Computed values

When Cs2KAm2Si4O14 (space group Cmmm, No. 65) is calculated with r²SCAN, the magnitude of e²qQ/h at the K site is 1.57 MHz, the highest pure quadrupole resonance frequency of potassium is 0.874 MHz, the Vzz at the Si nucleus is 2.37 ×10²¹ V/m² and the EFG asymmetry parameter η at the Si site is 0.93.
We ran r²SCAN on Pt7Sn (space group Fm-3m, No. 225) and found that its ωp is 4.26 eV, its root-mean-square Fermi velocity is 3.12 ×10⁵ m/s and its ρ·λ is 9.09 ×10⁻¹⁶ Ω m².
When Ac3Ga6O14 (space group P321, No. 150) is calculated with r²SCAN, the number of electrons in occupied 4s states per Ga atom is 0.5, the normalized first moment of the occupied Ga 4s projected density of states about EF is -5.06 eV, the number of electrons in occupied 4p states per Ga atom is 0.8, the normalized first moment of the occupied Ga 4p projected density of states about EF is -2.92 eV, the number of electrons in occupied 6d states per Ac atom is 1.0 and the normalized first moment of the occupied Ac 6d projected density of states about EF is -2.27 eV.
We ran r2SCAN shifted to the HSE06 gap on CaAl2SiO6 (space group P2/c, No. 13) and found that its refractive index for 589 nm light polarised at an angle of 50° to the a-axis is 1.69, its refractive index at 589 nm for light polarized along b is 1.70 and its refractive index at 589 nm at 35° to the c axis is 1.72. Experiment gives CaAl2SiO6 (clinopyroxene, C2/c) a refractive index of 1.735 (at 589 nm, greatest principal value).
When Ag2Zn2Ga (space group P4/mbm, No. 127) is calculated with r²SCAN, the Vzz at the Ga nucleus is -5.18 ×10²¹ V/m², the EFG asymmetry parameter η at the Ga site is 0.00, the magnitude of e²qQ/h at the Ga site is 21.4 MHz and the highest pure quadrupole resonance frequency of gallium is 10.7 MHz.
We ran r2SCAN+rVV10 on AuAlTe2 (space group P-1) and found that its energy above the convex hull is 68 meV/atom, its cohesion energy is 3.42 eV atom⁻¹, its calculated density is 6.88 g/cm^3 and its formation enthalpy with spin-orbit coupling is -0.271 eV atom⁻¹.
When V2RuIr (space group P21/m) is calculated with r²SCAN, the net magnetization is 0.14 Bohr magnetons per atom.
When K2MgUS4 (space group P2/m) is calculated with r2SCAN+rVV10, the effective DOS Nv (T = 300 K) is 1.4e+20 per cm³, the ΔE to next VB (same spin) is 0.46 eV and the energy spacing ΔE between the α- and β-spin valence-band tops is 1.77 eV.
When La4RhPtTe2 (space group P2/m, No. 10) is calculated with r2SCAN+rVV10, the average interband contribution to Im(ε) in the 800–2500 nm range is 12.
We ran r2SCAN+rVV10 on C2H8ONI (space group P-1, No. 2) and found that its mean Bader charge on carbon atoms is 0.39 e, its mean Bader charge on hydrogen atoms is 0.28 e, its mean Bader charge on oxygen atoms is -1.18 e, its mean Bader charge on nitrogen atoms is -1.15 e and its mean Bader charge on iodine atoms is -0.71 e.
When Sc3PdGa5 (space group P-62m, No. 189) is calculated with r²SCAN, the R(450 nm) is 54 %, the R(550 nm) is 55 %, the R(633 nm) is 56 % and the R(650 nm) is 56 %.
When Sr4Pd3Bi8 (space group P-4m2, No. 115) is calculated with r2SCAN+rVV10, the C_abs/V of a small sphere in water (400–700 nm) is 36 μm²/μm³ and the C_abs/V of a small sphere in water (700–1350 nm) is 5.2 μm²/μm³.